{"formula": "Ni₅Sn", "sg": "R32", "case": "neutral Sn-on-Ni antisite (Sn(Ni)) (next to 10 Ni and 2 Sn), supercell size: 24 atoms, chemical potential limit: Ni-rich", "xc": "BLYP", "remark": "doubtful: it includes the strain energy of another functional's geometry", "formation energy E_f [eV]": 1.19}
{"formula": "Mo₂VSe₆", "sg": "Cm", "xc": "HSE06 hybrid DFT", "net magnetization [μB per atom]": 0.11}
{"formula": "RuNbO₄", "sg": "P-42₁m", "case": "(100) facet, film 9.6 angstroms in thickness", "xc": "SevenNet-0 (machine-learned potential)", "specific surface energy [J/m^2]": 0.92}
{"formula": "AgCrTiS₄", "sg": "P2/m", "case": "Cd atom occupying an Ag lattice site (Cd(Ag)) (site 1 of 2), 1 in every 4 substituted", "xc": "DFT (PBEsol)", "remark": "doubtful: the moment doesn't fit the electron count, so bands are partly filled on this k-mesh", "total magnetization of the cell [μB]": 11.47, "maximum site-projected spin moment [μB]": 2.502}